Computed values

r2SCAN run on hexagonal BeO (space group #186), hexagonal wurtzite, shear plane (0001), shear direction [1-100], cell otherwise free to deform finished: separation of the beryllium–oxygen neighbours most extended by the load when sheared to 17.5% strain = 1.727 Å, separation of the beryllium–oxygen neighbours most extended by the load when sheared to 21% strain = 1.748 Å, separation of the beryllium–oxygen neighbours most extended by the load when sheared to 24.5% strain = 1.772 Å, separation of the beryllium–oxygen neighbours most extended by the load when sheared to 28% strain = 1.789 Å, separation of the beryllium–oxygen neighbours most extended by the load when sheared to 31.5% strain = 1.762 Å